Calculations on hexagonal Al₃Nb₂Pd (#194) with phonons alone in PBEsol, at 300 K yield an electronic mean free path ℓ at T = 300 K of 17.7 nm.
With r2SCAN, with HSE06's ε∞, we obtain for trigonal MnO₆SrTe (#149) a highest Γ-point phonon frequency including LO–TO splitting of 730 cm-1 and a static birefringence of 0.83.
With DFT-r2SCAN, we obtain for a (111̄)-oriented surface of monoclinic O₃Rb (#14) a valence band maximum below the vacuum level of 4.8 eV.
Calculations on monoclinic Ba₄Cu₂O₇ (#14) with Boltzmann equation in r2SCAN+U yield a coherence fraction κC/κL at 300 K (r2SCAN+U, BTE) of 6.54 %, a lattice thermal conductivity anisotropy κ_max/κ_min at 300 K (r2SCAN+U, BTE) of 1.03, a smallest principal value of the lattice thermal conductivity tensor at 300 K from the Boltzmann transport equation with r²SCAN+U of 3.82 W/(m·K), an average frequency-normalised phonon broadening at 300 K from r2SCAN+U Boltzmann transport calculations of 2.78 % and a Tr(κph)/3 at 300 K from the phonon Boltzmann equation at the r2SCAN+U level of 3.88 W/(m·K).
With DFT-r2SCAN, we obtain for cubic Pa₃Si (#221) a volume per atom of 22 Å³ per atom.
Calculations on Sc3MgN (Pm-3m) with G0W0 from r2SCAN yield a G0W0 electron lifetime at 2 eV of 3.28 fs, a G0W0 electron inelastic scattering length at 2 eV of 0.7 nm, a G0W0 electron inelastic scattering length at 5 eV of 0.2 nm, a G0W0 hole lifetime at 2 eV of 1.6 fs and a hole IMFP at 2 eV (G0W0) of 0.8 nm.
With DFT-HSE06, we obtain for monoclinic AgGaTe₃Zn (#8) a calculated Eg^dir of 0.98 eV and a calculated SOC-corrected band gap of 0.83 eV.
With HSE06+D3, we obtain for Bi8Te3 (R-3m) a formation energy from the elements of -0.1 eV atom⁻¹.
With r2SCAN+rVV10, we obtain for Ga2SeS (P-6m2) a net magnetic moment μ of 0.0 μ_B/atom.
With DFT-r2SCAN, we obtain for hexagonal KSc₃Se₄ (#194) a D_calc of 4.40 g/cm³, a decomposition energy (negative if stable) of 18 meV atom⁻¹, a crystal binding energy relative to isolated atoms of 4.72 eV atom⁻¹ and a density of states at the Fermi level of 0.47 per eV per atom.
Calculations on tetragonal AlCu₂Zr (#123) with Meep, on r2SCAN yield a polarization extinction ratio (PER) of the wire grid at 365 nm of 31.2 dB and a wire-grid polarizer transmittance at 365 nm of 66 %.
With r2SCAN+rVV10, we obtain for Tl6TeS2 (P31m) a frequency of the lowest-lying optic mode at the zone centre of 24 cm-1 and a highest Γ-point phonon frequency including LO–TO splitting of 212 cm-1.
With DFT-r2SCAN, we obtain for orthorhombic AlSi₂Y₂ (#71) a net magnetic moment μ of 0.0 μ_B/atom.
Calculations on trigonal Bi₂Ca₄O₉ (#165) with G0W0 from r2SCAN (with r2SCAN's spin-orbit coupling added) yield a calculated minimum direct band gap (G0W0+SOC) of 3.69 eV and a calculated G₀W₀+SOC gap difference Eg(direct) − Eg(fundamental) of 0.07 eV.
Calculations on MgFeGaO4 (P4122) with HSE06, on the structure from r2SCAN, of the electrons alone, at long wavelengths yield a refractive index (RI) of 1.995 and a Δn of 0.010.
Calculations on Sc2SbTe (P4/mmm) with r2SCAN+rVV10 yield an elastic shear modulus of 43 GPa and a modulus of elasticity in tension of 107 GPa.
Calculations on HfZr5Si4 (P4/m) with DFT-r2SCAN yield a net magnetic moment μ of 0.0 μ_B/atom.
Calculations on tetragonal Bi₂CdSr (#139) with DFT-r2SCAN yield a bulk modulus B of 35 GPa.
With DFT-r2SCAN, we obtain for tetragonal AlInSrTe₄ (#125) a bulk modulus B of 24 GPa.
Calculations on Ti4CrBi2 (I4/mcm) with Meep, on r2SCAN yield a polarization extinction ratio (PER) of the wire grid at 365 nm of 38.4 dB and a wire-grid polarizer transmittance at 365 nm of 64 %.
With strained cells' levels (r2SCAN, without spin-orbit coupling), we obtain for hexagonal As₂Ba₃P (#189) an electron DP constant of 3.1 eV.
With r2SCAN+U, we obtain for monoclinic NiO₆SeZn₂ (#15) an elastic shear modulus of 60 GPa and a modulus of elasticity in tension of 160 GPa.
Calculations on tetragonal NTaZr (#129) with DFT-PBEsol yield a volume per atom of 14 Å³ per atom.
Calculations on monoclinic Se₂TeZn₃ (#9) (gap: own, wavelength: 589, thickness: 500) with r2SCAN with independent particles and r2SCANh's gap, where absorption reaches 1 per μm yield a threshold energy hν for an absorption coefficient of 1 per micron of 2.37 eV.